Calculated properties

CdCl2, two-dimensional structure | LAK | ionization energy 8.6 eV
Cl6FeSc, two-dimensional structure, biaxially strained in plane by +2% | rSCAN | ionization energy 8.1 eV
ordered Sn0.5Ge0.5Sb2Te4, two-dimensional structure, biaxially strained in plane by +2% | DFT (LDA) | ionization energy 5.0 eV
HfO3TeZr, two-dimensional structure | DFT-PBEsol (remark: doubtful) | ionization energy 5.2 eV
SnGeS4, sheet | HSE06+D3(BJ) | ionization energy 7.1 eV
MgZnBr4, sheet | DFT-PBEsol | ionization energy 7.1 eV
PtS2Se2Sn, two-dimensional structure, uniaxial strain of +0.5% in the sheet plane, transverse to the shortest primitive vector | PBE0@PBE (remark: doubtful) | ionization energy 6.3 eV
ordered PbS0.5Se0.5, two-dimensional structure | rev-vdW-DF2 (remark: doubtful: the k-points may have missed a band edge, or a crossing of bands) | ionization energy 4.6 eV